Computed values

Q: What does r2SCAN+rVV10 give for Ru(0001) slab, initially bare, with I surface coverage of 7.9 atoms per square nanometre (0.76 nm² supercell) (remark: this method missed its lab check on level shifts)?
A: The work function is 4.43 eV and the change in work function from the unmodified surface is -0.65 eV.